Pd3Pb2Se2 (R-3m), Ge-for-Pb substitution (6-fold site), 1 in 8 by rev-vdW-DF2 => electronic DOS in a window of about ±0.4 eV centered on the Fermi energy 0.388 states/eV per atom
Ni2GeS4 (Fd-3m) by r2SCAN+rVV10 => electronic DOS in a window of about ±0.4 eV centered on the Fermi energy 0.688 states/eV per atom
NbFe2In (Fm-3m), neutral In-on-Nb antisite defect, 32-atom cell by OFR2 => electronic DOS in a window of about ±0.4 eV centered on the Fermi energy 0.756 states/eV per atom
ZrPt2Si2 (Fmmm) by GAM (remark: doubtful: the cells may differ in a second way, such as a distortion that only some of them made, so their differences needn't come from the stated change) => electronic DOS in a window of about ±0.4 eV centered on the Fermi energy 0.509 states/eV per atom
YScCu (I4mm), neutral Y-on-Cu antisite defect, 27-atom cell by N12 => electronic DOS in a window of about ±0.4 eV centered on the Fermi energy 1.234 states/eV per atom
TaSi2C3 (I-4m2), neutral H in an interstitial position, 30-atom cell by WC => electronic DOS in a window of about ±0.4 eV centered on the Fermi energy 0.297 states/eV per atom
gamma-Ti3O5 (C2/c), W-for-Ti substitution (site 1 of 2), 4.17% W by TM => electronic DOS in a window of about ±0.4 eV centered on the Fermi energy 0.634 states/eV per atom
Ti2SnN (P63/mmc), Pb substituting for Sn, 1 in 8 by r2SCAN+SOC => electronic DOS in a window of about ±0.4 eV centered on the Fermi energy 0.622 states/eV per atom
Mg3Pd4As (C2/m) by PBEsol => electronic DOS in a window of about ±0.4 eV centered on the Fermi energy 0.343 states/eV per atom
Ir2CoPt (R3m) by PBEsol => electronic DOS in a window of about ±0.4 eV centered on the Fermi energy 1.186 states/eV per atom, DOS spin polarization near EF -16.30 %, highest spin moment of any atom 1.627 μ_B
Ti6CN2 (P42/mnm) by HSE06 => electronic DOS in a window of about ±0.4 eV centered on the Fermi energy 0.363 states/eV per atom
Sc4O (Pm-3m), Hf substituting for Sc (12-fold site), 1 in 32 by r²SCAN => electronic DOS in a window of about ±0.4 eV centered on the Fermi energy 1.354 states/eV per atom
Nb2MoSe2Te4 (P3m1), Cl-for-Se substitution (site 1 of 2), 1 in 8 by r2SCAN+rVV10 (remark: doubtful: the cells may differ in a second way, such as a distortion that only some of them made, so their differences needn't come from the stated change) => electronic DOS in a window of about ±0.4 eV centered on the Fermi energy 0.663 states/eV per atom
Ni3AuIn8 (Ibam) by PBEsol => electronic DOS in a window of about ±0.4 eV centered on the Fermi energy 0.463 states/eV per atom
Ca2NiAgC (P4/mmm), Li-for-Ni substitution, 25% Li by HISS => electronic DOS in a window of about ±0.4 eV centered on the Fermi energy 0.305 states/eV per atom
ordered Ta0.6Nb0.4N (P-6m2), C-for-N substitution (next to 6 Nb), 20% C by r2SCAN+rVV10 => electronic DOS in a window of about ±0.4 eV centered on the Fermi energy 0.297 states/eV per atom
BaPt2Au3 (P6/mmm), neutral Pt vacancy defect, 36-atom cell by AM05 => electronic DOS in a window of about ±0.4 eV centered on the Fermi energy 0.401 states/eV per atom
Cu2AsO4 (I41/amd), Si-for-As substitution, 1 in 4 by r2SCAN+D3(BJ) => electronic DOS in a window of about ±0.4 eV centered on the Fermi energy 0.276 states/eV per atom, DOS spin polarization near EF -99.75 %, total spin moment ms of the cell 5 μ_B, highest spin moment of any atom 0.479 μ_B
Nb2MnPd (P4/mmm), Co-for-Pd substitution, 1 in 8 by PBEsol => electronic DOS in a window of about ±0.4 eV centered on the Fermi energy 0.863 states/eV per atom
Au3In5Sn (P3m1) by r²SCAN => electronic DOS in a window of about ±0.4 eV centered on the Fermi energy 0.326 states/eV per atom
LaCoZn (P31m), neutral La vacancy defect, 27-atom cell by AM05 => electronic DOS in a window of about ±0.4 eV centered on the Fermi energy 0.905 states/eV per atom
Y8SiSe3S4 (R-3m) by LDA => electronic DOS in a window of about ±0.4 eV centered on the Fermi energy 0.372 states/eV per atom
Ta2GaC MAX phase, Zn-for-Ga substitution, 1 in 8 by PBEsol => electronic DOS in a window of about ±0.4 eV centered on the Fermi energy 0.351 states/eV per atom
RhCo3Ni2Al6 (Fmmm) by PBEsol => electronic DOS in a window of about ±0.4 eV centered on the Fermi energy 0.541 states/eV per atom, DOS spin polarization near EF -0.34 %, highest spin moment of any atom 0.267 μ_B
Nb2MoWPt2Al10 (Fmm2) by r²SCAN => electronic DOS in a window of about ±0.4 eV centered on the Fermi energy 0.415 states/eV per atom, ΔH_mix relative to NbMoPtAl5 (Pmm2) and NbWPtAl5 (Pmm2) -0.661 meV atom⁻¹
cubic BaNbO3, Si-for-Nb substitution, 1 in 7 by HSE06 => electronic DOS in a window of about ±0.4 eV centered on the Fermi energy 0.182 states/eV per atom
Ti2PdIn (P4/mmm) by r²SCAN => electronic DOS in a window of about ±0.4 eV centered on the Fermi energy 1.107 states/eV per atom
Ni7Al (Fm-3m) by BEEF-vdW => electronic DOS in a window of about ±0.4 eV centered on the Fermi energy 1.282 states/eV per atom, DOS spin polarization near EF -45.03 %, highest spin moment of any atom 0.505 μ_B
NbWS3Te (Pmm2), Fe-for-W substitution (6-fold site), 12.5% Fe by HISS => electronic DOS in a window of about ±0.4 eV centered on the Fermi energy 0.199 states/eV per atom
NbCoCu (Amm2) by HSE06 => electronic DOS in a window of about ±0.4 eV centered on the Fermi energy 0.551 states/eV per atom, DOS spin polarization near EF -11.05 %, highest spin moment of any atom 2.135 μ_B
body-centered cubic Au, substitutional Sc, 1 in 32 by HSE06 => electronic DOS in a window of about ±0.4 eV centered on the Fermi energy 0.227 states/eV per atom
Ti6CN2O3 (P-1) by PBEsol (remark: doubtful: it relaxed to a cell whose proportions differ from the given one's by over 8%) => electronic DOS in a window of about ±0.4 eV centered on the Fermi energy 0.404 states/eV per atom